{"formula": "CaF2", "sg": "P42/mnm", "xc": "PET-OMAD-S (machine-learned potential)", "energy relative to the fluorite structure [meV/atom]": 62.41}